The etch step (*Ge)2GeF2 + HF(g) + H2O(g) → (*Ge)GeF3 + *GeH + H2O(g) (HF breaking the Ge-Ge back bond, with H2O as the proton's relay; once the site has reacted with 1 HF) on H-covered Ge(111) with one adatom bound to each topmost Ge (1.25 nm² supercell) was studied in HSE06-D3(BJ)//r2SCAN+rVV10 with a ωB97M-V cluster correction (remark: r2SCAN+rVV10 missed its lab check on barriers; a lower path may exist), where its barrier height ΔE‡ above the adsorbed pre-reaction complex equals 2.23 eV, its transition-state energy relative to the separated reactants equals 1.34 eV and its reverse activation barrier with respect to the adsorbed final state equals 1.62 eV. The reaction O-SiH(NMe2)2* + NH3 → O-SiH(NH2)(NMe2)* + HNMe2 (co-reactant's ligand exchange; following O-H* + SiH(NMe2)3 → O-SiH(NMe2)2* + HNMe2; the grafted Si is bonded to one O of the surface) on hydroxylated α-cristobalite SiO$_{2}$(101) with 4.9 single silanols per nm² (surface cell area 1.63 nm²) was studied in ωB97M-V//r2SCAN+rVV10 with a CCSD(T) cluster correction (remark: r2SCAN+rVV10 missed its lab check on barriers; a higher saddle may lie on the way; the saddle covers only a later part of the step; the saddle may be that of another motion), where its activation energy (largest minimum-to-saddle rise) equals 0.72 eV and its transition-state energy relative to the separated reactants equals 0.06 eV. Within HSE06-D3(BJ)//r2SCAN+rVV10, the reaction Si-H* + Mn(EtCp)2 → Si-Mn(EtCp)* + EtCpH (ligand exchange on a hydrogen-ended surface) on Si(100)-(2×1) with H-Si-Si-H surface dimers (surface cell area 1.18 nm²) (remark: not checked against measurements; a higher saddle may lie on the way; a spin crossing wasn't calculated; its electronic state is in doubt; the path was followed in a higher electronic state; the saddle covers only a later part of the step) is found to have a ΔE‡ (from the adsorbed state) of 1.49 eV and a ΔE‡_overall, largest rise from any state to a subsequent one, desorption step included of 1.49 eV. The etch step (*N)2(*NH)SiF + HF(g) + NH3(g) → (*N)(*NH)SiF2 + *NH + NH3(g) (HF breaking the Si-N back bond (to *N), with NH3 as the proton's relay) on β-Si3N4(0001) with 6.0 F and 6.0 NH per nm² (1.50 nm² cell) was studied in r2SCAN+rVV10 (remark: this method missed its lab check on barriers), where its barrier height ΔE‡ above the adsorbed pre-reaction complex equals 1.22 eV and its transition-state energy relative to the separated reactants equals -0.05 eV.